1. C$_2$H$_4$N$_2$O$_2$ (P2$_1$/c): HSE06+D3 CBM effective mass 1.26 m₀
2. Te2SbAsCl2 (Cm): r²SCAN+D3(BJ) CBM effective mass 0.25 m₀
3. C$_4$H$_7$I$_2$NS$_2$ (Cc): HSE06+D3(BJ) (remark: doubtful) CBM effective mass 8.92 m₀
4. InAl4P4Sb (R3m): r²SCAN-L CBM effective mass 0.37 m₀
5. O6 Pb1 Sc2 Zr1 (R32): r2SCAN meta-GGA (remark: doubtful) CBM effective mass 0.78 m₀
6. lanthanum monosilicate (C2/c), +3% biaxial (001) strain at constant perpendicular cell length: HSE12s CBM effective mass 0.64 m₀
7. C2Cl3N (Cmc21), at 3 GPa: rVV10 CBM effective mass 1.26 m₀
8. C$_4$H$_{12}$P$_{10}$S$_8$ (P$\bar{1}$), pressurized to 2 GPa: HSE06+D3 CBM effective mass 1.29 m₀
9. CaF2 (Fm-3m), -0.5% uniaxial strain along [111]: WC CBM effective mass 0.55 m₀
10. 1T-stannic selenide, -0.75% isotropic strain within the (10$\bar{1}$0) plane: r²SCAN+D3(BJ) CBM effective mass 0.32 m₀ [measured: unstrained SnSe2 (trigonal, P-3m1): electron mass = 2.9 m_e (density-of-states)]
11. γ-Si3N4 (Fd-3m): DFT (PBEsol) CBM effective mass 0.38 m₀ [measured: Si3N4 (amorphous): electron mass = 0.5 m_e (film, approximate value)]
12. Ba1 Li4 Sb2 (R$\bar{3}$m): N12 (remark: doubtful: the gap is so narrow that the bands may be inverted) CBM effective mass 0.33 m₀
13. C2 K1 O2 Rb1 (Cmcm): PBEsol+D3(BJ) CBM effective mass 0.64 m₀
14. Hf2 N2 Se1 (P6$_3$/mmc): r2SCAN meta-GGA CBM effective mass 0.42 m₀
15. Sb2S7 (P-1): SG4 CBM effective mass 0.79 m₀
16. Mg1 S1 Se1 Sn1, two-dimensional (2D) nanosheet: WC CBM effective mass 0.21 m₀